First-principles data

| formula | symmetry | system | method | result |
|---|---|---|---|---|
| ilmenite-type zinc tin trioxide | - | - | PBEsol | lowest optical phonon at the zone centre (negative if imaginary) 115.4 cm⁻¹ |
| ordered In$_{0.5}$Ga$_{0.5}$P | P-4m2 | with the lattice vectors of InGaAs$_2$ | PET-OMAD-S (machine-learned potential) | shear modulus (Hill average) 33.00 GPa; Young's modulus (Hill average) 78.17 GPa; elastic constant C11 92.04 GPa; elastic constant C12 7.15 GPa; elastic constant C13 24.16 GPa; elastic constant C33 76.49 GPa |